DFT results

tetragonal GaHf₄P (P4/mcc), (201) slab by r²SCAN+rVV10 -> vacuum work function 3.75 eV